## BaBiSe₂F (No. 129)
HSE06 hybrid DFT results
computed smallest direct gap: 1.105 eV

## CaZnGe (P63/mmc)
DFT (PBEsol) results
cell volume per atom: 21 Å³/atom

## ordered Ag₂FeSnSe₃.₅S₀.₅ (No. 6), at 2 GPa
PBEsol+DMFT results
highest long-lived on-site d-electron moment in the paramagnetic (PM) phase: 3.278 μ_B
maximum instantaneous local moment of a d shell: 3.358 μ_B

## CoPd₄In (No. 65)
DFT (PBEsol) results
remark: without LO-TO splitting
highest Γ-point phonon frequency: 223 cm-1

## Ta₂MoS₅Se (No. 8), +4.5% shear strain between [100] and [010]
r²SCAN+D3(BJ) results
density of states N(E) averaged over approximately EF ± 0.2 eV: 0.588 states/eV per atom
total energy per atom referenced to zero strain: 8.739 meV per atom
shear stress σs: 3.269 GPa

## Ni₂AuIn (No. 123)
DFT (PBEsol) results
density of states N(E) averaged over approximately EF ± 0.4 eV: 0.560 states/eV per atom
total energy with respect to the Fm3̄m-ordered phase: 44.98 meV per atom

## Zr2TiS4Se2 (P3m1), +2% uniaxial strain along [11-20]
HSE06+D3 results
unit-cell parameter a: 3.626 Å
c-axis lattice parameter: 18.11 Å
ρ: 4.113 g/cm3
mean nearest-neighbour distance: 2.533 Å
shortest bond length from Se to its first coordination sphere: 2.656 Å
maximum first-shell Se–neighbour separation r_max: 2.677 Å

## PtNi₂Si₄ (No. 166)
HSE06 hybrid DFT results
computed band gap Eg: 0.0 eV